Calculated properties

bixbyite (Ia-3) In2O3 with a hydroxylated (111) face carrying bridging OH at an areal density of 3.4 nm⁻², C atom (in CHO2; bonded to H and 2 O) of reacted HCOOH (split into CHO2 (on In) and H (on O)), coverage 0.56 per nm²; PBEsol ΔSCF on r2SCAN+rVV10 geometries (remark: other products may be lower; less sure, as electrons probably drifted into a level that the hole pulls down); core-level C 1s binding energy (from the vacuum level of the adsorbate-free surface, calibrated to one measured line) 292.84 eV
gaseous Fe(C2Me2)(CO)4, name: (2-butyne)tetracarbonyliron; binary-encounter-Bethe (BEB) theory on G0W0 levels//ωB97X-D3(BJ) (remark: not checked against measurements); total electron-impact ionization cross section at 50 eV 23.5 Å²; total electron-impact ionization cross section at 70 eV 25.9 Å²; total electron-impact ionization cross section at 100 eV 26.2 Å²; total electron-impact ionization cross section at 200 eV 22.3 Å²; total electron-impact ionization cross section at 500 eV 13.9 Å²; total electron-impact ionization cross section at 1000 eV 8.64 Å²
Rh(Me-amd)(CO)2(g) + NH2(g) → Rh(CH3NC(CH2)NCH3)(CO)2(g) + NH3(g), Me-amd: N,N'-dimethylacetamidinate; r2SCAN-D4//ωB97X-D3(BJ) (remark: the same calculation in ωB97M-V missed its lab check on transition metals' reaction enthalpies); reaction enthalpy at 298 K -52.4 kJ/mol
bare monoclinic ZrO2(-111), Cl atom (bonded to Si; Cl-Si 2.21 Å) of intact adsorbed Si2Cl6, coverage 0.75 per nm²; PBEsol ΔSCF on r2SCAN+rVV10 geometries (remark: its lab check passed, but had no case like this; at best metastable, as a reacted form is lower); core-level Cl 2p3/2 binding energy (from the vacuum level of the adsorbate-free surface, calibrated to one measured line) 203.32 eV
an O vacancy near the interface of Hf0.5Zr0.5O2/SiO2 on Si(001), 1.1 Å into the amorphous Hf0.5Zr0.5O2 from interface 2, the first interface of SiO2 with Hf0.5Zr0.5O2, at a site bonded to 1 Hf + 2 Zr; r²SCAN (remark: one site in one model; a metastable level in HSE06; the same calculation in HSE06 missed its lab check); transition level above valence band of Si (+1/0) 0.68 eV
(0001) surface of β-Si3N4 terminated by NH2 (6.0 nm⁻²) and NH (6.0 nm⁻²), etch step (*N)2SiF2 + HCl(g) + NH3(g) → (*N)SiClF2 + *NH + NH3(g) (HCl breaking the Si-N back bond, with NH3 as the proton's relay; once the site has reacted with 1 HF; the site also has a dative bond to *NH2), 1.50 nm² cell; r2SCAN+rVV10 (remark: other bonds change too; the saddle covers only a later part of the step); zero-point correction to the activation barrier (from the adsorbed state) -0.05 eV; zero-point correction to the transition-state energy (relative to the separated reactants) 0.20 eV
Si, substitutional Se next to an interstitial Cl atom, charge 0, spin 1/2, about Cs symmetry, nucleus: Si with 4 Si at 2.35 to 2.37 Å, 5.82 Å from the atom with the most spin, mean of 2 alike; r2SCAN on HSE06 geometries (remark: probably depends on the cell's size; sensitive to the k-mesh); net spin on the atom (in its Voronoi cell) 0.007 electrons
Ti diffusion along the Σ3 (112)[1-10] symmetric tilt grain boundary in bcc Mo; r²SCAN (remark: this method missed its lab check); energy of the substitutional Ti above the most stable state of Ti there 0.00 eV; energy of the pair of substitutional Ti and a vacancy on Mo sites above the most stable state of Ti there 2.71 eV